Calculations on the MoH + H channel of gas-phase MoH₂ dissociation with CCSD(T)//ωB97X-D3(BJ) (remark: not checked against measurements) yield a bond dissociation energy at 0 K of 2.38 eV.

With B2GP-PLYP-D3(BJ)//ωB97X-D3(BJ), we obtain for the Mn(CO)₄ + I channel of gas-phase MnI(CO)₄ dissociation (remark: not checked against measurements; a ground state's spin is unsure; spin-contaminated) a bond dissociation energy at 0 K of 3.03 eV.

Calculations on the gas-phase dissociation SnCl2(OH2) → SnCl(OH2) + Cl with PBE0-D3(BJ)//ωB97X-D3(BJ) (remark: not checked against measurements) yield a bond dissociation energy at 0 K of 4.15 eV.

With ωB97M-V//ωB97X-D3(BJ), we obtain for the gas-phase dissociation Mo(C4H6)(CO)3 → Mo(CO)3 + 1,3-C4H6 (ligand: butadiene) (remark: not checked against measurements) a bond dissociation energy at 0 K of 2.33 eV.

Calculations on the gas-phase dissociation AlCl2(AsH3) → AlCl(AsH3) + Cl with ωB97M-V//ωB97X-D3(BJ) (remark: not checked against measurements) yield a bond dissociation energy at 0 K of 3.13 eV.

With PBE0-D3(BJ)//ωB97X-D3(BJ), we obtain for the gas-phase dissociation SnF4(OMe2) → SnF4 + Me2O (remark: not checked against measurements) a bond dissociation energy at 0 K of 0.83 eV.

With r2SCAN-D4//ωB97X-D3(BJ), we obtain for the gas-phase dissociation InH2(OH) → InH(OH) + H (remark: not checked against measurements) a bond dissociation energy at 0 K of 2.80 eV.

Calculations on the gas-phase dissociation HOBr → OH + Br with r2SCAN-D4//ωB97X-D3(BJ) (remark: not checked against measurements) yield a bond dissociation energy at 0 K of 2.05 eV.

Calculations on the gas-phase dissociation GaCl3(PMe3) → GaCl2(PMe3) + Cl with r2SCAN-D4//ωB97X-D3(BJ) (remark: not checked against measurements) yield a bond dissociation energy at 0 K of 4.42 eV.

Calculations on the SiF(NCO) + F channel of gas-phase SiF₂(NCO) dissociation with B2GP-PLYP-D3(BJ)//ωB97X-D3(BJ) (remark: not checked against measurements) yield a bond dissociation energy at 0 K of 4.67 eV.

Calculations on the gas-phase dissociation iPr → CMe2 + H (parent molecule: isopropyl radical) with PBE0-D3(BJ)//ωB97X-D3(BJ) (remark: not checked against measurements; a ground state's spin is unsure) yield a bond dissociation energy at 0 K of 4.52 eV.

Calculations on the gas-phase dissociation AsHPh → AsPh + H with CCSD(T)//ωB97X-D3(BJ) (remark: not checked against measurements) yield a bond dissociation energy at 0 K of 2.89 eV.